{"formula": "c-silicon", "case": "complex formed by substitutional Ge and an interstitial H atom, charge +1, nearly C3v symmetry, atom: the defect's H, with 1 Si and 1 Ge as neighbours", "xc": "DFT-r2SCAN", "remark": "the structure may be metastable in r2SCAN", "on-site force constant (stiffest axis, with all other atoms held) [eV/Å²]": 16.4, "on-site force constant (middle axis, with all other atoms held) [eV/Å²]": 0.30, "on-site force constant (softest axis, with all other atoms held) [eV/Å²]": 0.29, "harmonic zero-point energy with H less that with D [meV]": 48}
{"formula": "monoclinic ZrO2", "sg": "P21/c", "case": "interstitial C, charge +4, C1 symmetry, atom: the defect's C, with 3 O and 3 Zr as neighbours", "xc": "DFT-r2SCAN", "remark": "the structure may be metastable in r2SCAN", "on-site force constant (stiffest axis, with all other atoms held) [eV/Å²]": 76.8, "on-site force constant (middle axis, with all other atoms held) [eV/Å²]": 66.2, "on-site force constant (softest axis, with all other atoms held) [eV/Å²]": 24.9}
{"formula": "α-alumina", "sg": "R-3c", "case": "complex formed by O-site F and an interstitial H atom, charge 0, C1 symmetry, atom: the defect's H, with 2 Al, 1 F and 1 O as neighbours", "xc": "DFT-r2SCAN", "on-site force constant (stiffest axis, with all other atoms held) [eV/Å²]": 11.9, "on-site force constant (middle axis, with all other atoms held) [eV/Å²]": 6.61, "on-site force constant (softest axis, with all other atoms held) [eV/Å²]": 3.47, "harmonic zero-point energy with H less that with D [meV]": 73}
{"formula": "IGZO", "sg": "P2/m", "case": "complex formed by O-site N and O-site N, Ga and Zn ordered in rows, charge +2, C1 symmetry, atom: the other of the defect's two N, with 1 N, 1 Ga and 2 Zn as neighbours", "xc": "DFT-r2SCAN", "remark": "the ground state's spin is unsure", "on-site force constant (stiffest axis, with all other atoms held) [eV/Å²]": 48.8, "on-site force constant (middle axis, with all other atoms held) [eV/Å²]": 10.6, "on-site force constant (softest axis, with all other atoms held) [eV/Å²]": 8.15}
{"formula": "low quartz (silica)", "case": "Si self-interstitial, charge +2, C1 symmetry, atom: the defect's Si, with 2 O as neighbours", "xc": "DFT-r2SCAN", "remark": "further local modes may be missing", "on-site force constant (stiffest axis, with all other atoms held) [eV/Å²]": 33.7, "on-site force constant (middle axis, with all other atoms held) [eV/Å²]": 11.1, "on-site force constant (softest axis, with all other atoms held) [eV/Å²]": 2.82}
{"formula": "wurtzite zinc oxide", "case": "complex formed by Zn-site Ag and an interstitial H atom, charge 0, Cs symmetry, atom: the defect's H, with 1 O and 1 Ag as neighbours", "xc": "DFT-r2SCAN", "on-site force constant (stiffest axis, with all other atoms held) [eV/Å²]": 39.8, "on-site force constant (middle axis, with all other atoms held) [eV/Å²]": 1.84, "on-site force constant (softest axis, with all other atoms held) [eV/Å²]": 1.78, "harmonic zero-point energy with H less that with D [meV]": 83}
{"formula": "beta-silicon nitride", "case": "complex formed by N-site O and a Si antisite on the N site, charge -1, C1 symmetry, atom: the defect's O, with 2 Si as neighbours", "xc": "DFT-r2SCAN", "on-site force constant (stiffest axis, with all other atoms held) [eV/Å²]": 55.7, "on-site force constant (middle axis, with all other atoms held) [eV/Å²]": 12.1, "on-site force constant (softest axis, with all other atoms held) [eV/Å²]": 6.96}
{"formula": "4H-silicon carbide", "sg": "P6_3mc", "case": "complex formed by an interstitial O atom and an interstitial O atom, 4H polytype, charge -2, Cs symmetry, atom: the defect's O nearest to C, with 1 C and 2 Si as neighbours", "xc": "DFT-r2SCAN", "on-site force constant (stiffest axis, with all other atoms held) [eV/Å²]": 56.4, "on-site force constant (middle axis, with all other atoms held) [eV/Å²]": 25.0, "on-site force constant (softest axis, with all other atoms held) [eV/Å²]": 3.07}